crystal, space group, method, K0 [GPa]
Sr3Pd3Ga2Sn, Amm2, PET-OMAD-S (machine-learned potential), 62
NiCoPd₈Fe₆, Cmmm, SevenNet-l3i5 (machine-learned potential), 171
ZnLi₂Si, F4̄3m, SevenNet-l3i5 (machine-learned potential), 56
InAgMgSe₂S, Cm, PET-OMat-S (machine-learned potential), 46